Within rev-vdW-DF2, an ordered monolayer of the alkyne C14H26 (Ge-H* + R-C≡CH → Ge-CH=CHR*, R = dodecyl) on (2×1) phase of H on Ge(100) with all dimers doubly occupied (one H per dimer atom) (3.13 molecules per nm², 1 per cell) (remark: not checked against measurements) is found to have a reaction energy per molecule (from the uncoated surface and the gas, negative if favourable) of -2.85 eV and a reaction energy per area (from the uncoated surface and the gas, negative if favourable) of -8.9 eV/nm².
Within r2SCAN, a Ga atom (bonded to 4 O; 2.00 Å from the defect) at an O vacancy (charge +2; the missing O was bonded to 1 In, 1 Ga and 1 Zn; nearest metals Ga at 2.0 Å, Zn at 2.1 Å, In at 2.3 Å, Ga at 2.6 Å and Ga at 3.3 Å) in underdense amorphous InGaZnO4 of density 5.53 g/cm³ (remark: not checked against measurements; a learned potential made the glass; includes a lasting rearrangement of the glass; without the cell's charged background, about 0.2 eV higher per unit of positive charge; with the core hole its sign may differ) is found to have an initial-state Ga 1s binding-energy shift (relative to its element's mean in the defect-free film) of 0.57 eV and an initial-state Ga 1s binding-energy shift (relative to the same atom without the defect) of 0.25 eV.
Within scalar-relativistic CCSD(T), an isolated Se⁰–Bi⁰ atom pair (lowest electronic state found, head-on collision, by centre-of-mass energy) (remark: not checked against measurements) is found to have a distance of closest approach (at 300 eV) of 0.961 Å.
the gas-phase reaction In(tfac) → In + tfac (tfac: trifluoroacetylacetonato) was studied in ωB97M(2)//PBE0-D3(BJ) (remark: not checked against measurements; spin-orbit coupling is treated only roughly), where its bond dissociation enthalpy at 298 K equals 392.1 kJ/mol.
HfIrGe in Pnma (r2SCAN structure, axes b < a < c) was studied in r2SCAN, where its mean Fermi velocity equals 3.07 ×10⁵ m/s.
Within PBEsol, a Si adatom on Ti(0001) (remark: the program warned about an electronic state) is found to have an energy change on exchange with a surface atom of -0.822 eV.
Within HSE06, an O vacancy with 2 of its neighboring O swapped for 2 N, near the a-Al2O3/a-InGaZnO4 interface (5.1 Å into the amorphous Al2O3 from interface 1) (remark: one site in one model; this method missed its lab check) is found to have an isotropic N-14 hyperfine coupling of the atom with the most spin (charge state +3) of 31.5 MHz.
The (5 -1 1) facet of cubic titanium nitride in Fm-3m (unreconstructed, vicinal to (100), lowest-energy edge termination in PBEsol at midway chemical potentials, whose least coordinated atom is N with 3 neighbours, with 0.5 more N atoms per period than the crystal and its terraces would have) was studied in PBEsol (remark: not checked against measurements), where its surface energy (chemical potentials midway between the pure elements' limits) equals 2.2 J/m2.
TiCl4 adsorbed on Cu2O(100) surface bearing 5.6 bridging OH groups per nm², representing the native oxide of copper (1.43 nm² cell) was studied in transition-state theory on optB88-vdW//r2SCAN+rVV10 (remark: not checked against measurements; includes a rearrangement of the surface), where its Arrhenius activation energy of molecular desorption (250 °C) equals 1.00 eV, its log10 of the rate constant of molecular desorption in s⁻¹ (150 °C) equals 4.6, its log10 of the rate constant of molecular desorption in s⁻¹ (250 °C) equals 6.9, its log10 of the rate constant of molecular desorption in s⁻¹ (350 °C) equals 8.5 and its log10 of the rate constant of molecular desorption in s⁻¹ (450 °C) equals 9.5.
Hg on Al's site in wurtzite AlN in P63mc (charge -1, atom: N with 3 Al at 1.83 to 1.84 Å and 1 Hg at 2.22 Å, 2.2 Å from the defect) was studied in PBEsol ΔSCF on r2SCAN geometries (remark: such values missed their lab check), where its core-level N 1s binding-energy shift (relative to the perfect crystal) equals -1.09 eV.
cubic silicon in Fd-3m (in shear on (110) along [1-10], other stresses relaxed) was studied in RPBE (remark: not checked against measurements), where its engineering shear strain at the peak stress equals 31.5 %.
the gas-phase dissociative electron attachment e⁻ + FeF2(CO)4 → FeF(CO)4⁻ + F was studied in r2SCAN-D4//ωB97X-D3(BJ) (remark: not checked against measurements; the double hybrid and the other functionals disagree; a ground state's spin is unsure), where its thermochemical threshold energy at 0 K equals 0.63 eV.
Within r2SCAN+rVV10, the reaction O(g) → O(surface) on O/Cu(110) with 11.2 O atoms nm⁻² adsorbed on the originally clean surface (0.72 nm² cell) (remark: this method missed its lab check; a rebuilt layer, which a real surface needn't reach; r2SCAN+rVV10's magnetism here may be an artefact) is found to have a mean reaction energy (from zero up to this coverage) of -4.70 eV.
Within HSE06, Be on Mo's site in 2H-MoS2 in P63/mmc (remark: a charge may not be stable; a further charge may be stable) is found to have a lowest stable charge of -2 e.
the gas-phase dissociative ionization e⁻ + WPhCl5 → WPhCl4 + Cl⁺ + 2 e⁻ was studied in r2SCAN-D4//ωB97X-D3(BJ) (remark: not checked against measurements), where its thermochemical threshold energy at 0 K equals 15.13 eV.
The reaction Ru(EtCp)2 → Ru(EtCp)* + EtCp* (Ru(EtCp)2 = bis(ethylcyclopentadienyl)ruthenium) at a full inhibitor layer of aniline (bound by aniline → C6H6N* + ½ H2; 2.6 per nm²) on clean molybdenum (110) surface (1.54 nm² cell, gas at 10 Pa) was studied in transition-state theory on optB88-vdW//r2SCAN+rVV10 (remark: not checked against measurements; from a constrained structure, not a true saddle; its electronic state is in doubt; the final products' energy is unknown; with estimated vibrations), where its log10 of the net rate per site in s⁻¹, ignoring competing reactions (150 °C) equals -67.5, its log10 of the net rate per site in s⁻¹, ignoring competing reactions (250 °C) equals -54.9 and its log10 of the net rate per site in s⁻¹, ignoring competing reactions (350 °C) equals -46.3.
The band of the twist of CH2 bonded to C and N (the lower in wavenumber of 2 such; one mode per cell) at the reacting site after the step Hf(NEtMe)4 → Hf(NEtMe)3* + NEtMe* on bare β-Si3N4(0001) (1.5 nm² cell) was studied in r2SCAN+rVV10 (remark: such values missed their lab check in r2SCAN+rVV10; the product may have lower forms), where its harmonic wavenumber equals 1262 cm-1.
Within r2SCAN, cleavage fracture on (001) planes in tetragonal vanadium trialuminide in I4/mmm (D022 structure) (remark: this method missed its lab check; r2SCAN probably overstates the clean faces' magnetism; leaves out plastic flow and lattice trapping) is found to have a Griffith mode-I fracture toughness (lowest over the crack front's directions) of 1.09 MPa m^0.5 and a Griffith mode-I fracture toughness (highest over the crack front's directions) of 1.10 MPa m^0.5.
an O-vacancy defect with NH added, near the a-SiO2/a-InGaZnO4 heterointerface (0.8 Å into the amorphous InGaZnO4 from interface 1) was studied in HISS (remark: one site in one model; a metastable level in HSE06; the same calculation in HSE06 missed its lab check), where its transition level above valence band of amorphous InGaZnO4 (+1/0) equals 1.62 eV.
Within r2SCAN with spin–orbit coupling + Boltzmann transport with a constant mean free path, CaBe2Ge2-type SrPd2Sb2 (r2SCAN structure) (remark: the same calculation in r2SCAN missed its lab check; so anisotropic that a polycrystal's value can lie far from the mean) is found to have an ordinary weak-field Hall coefficient at 295 K (negative if electron-like) (field along a) of 1.64 ×10⁻¹⁰ m³/C, an ordinary weak-field Hall coefficient at 295 K (negative if electron-like) (field along c) of -1.81 ×10⁻¹⁰ m³/C and an ordinary weak-field Hall coefficient at 295 K (negative if electron-like) (averaged over directions) of 0.491 ×10⁻¹⁰ m³/C.
Al on N's site in a stack of monoclinic ZrO2(010) between TiN(001) electrodes with 5.5 more O per nm² (2.0 Å from the electrode's outer plane at interface 1, at a site bonded to 5 Ti, 9.2×10¹³ per cm²) was studied in LAK (remark: one site in one model; the defect moves or rebonds away from this site; includes another atom's leaving its site; only its sign was checked against measurements), where its shift of the electron barrier (positive if the effective work function rises) equals -0.38 eV.
the gas-phase dissociative ionization e⁻ + GaMe2(SMe) → GaMe(SMe)⁺ + CH3 + 2 e⁻ was studied in B2GP-PLYP-D3(BJ)//ωB97X-D3(BJ) (remark: not checked against measurements), where its thermochemical threshold energy at 0 K equals 9.47 eV.
N on O's site in MgO in Fm-3m (charge +2, spin 1/2, about C2v symmetry, nucleus: O with 1 N at 1.46 Å and 4 Mg at 1.98 to 2.29 Å, 1.46 Å from the atom with the most spin) was studied in HSE06 (remark: this charge is never the stable one), where its net p spin on the atom (in its PAW sphere) equals 0.096 electrons.
Within r2SCAN+rVV10, a vertical heterostructure of one MoSe2 monolayer on one polar α-In2Se3-type In2S3 monolayer (2×2 on √3×√3 cells, rotated by 30°, the polar layer strained to fit) (remark: not checked against measurements) is found to have a biaxial strain of the α-In2Se3-type In2S3 layer of -1.41 % and a biaxial strain of the MoSe2 layer of 0.00 %.